Computed values

WO2(SeO4) (P21/c) | HSE06+D3 | net magnetization 0.00 μB/atom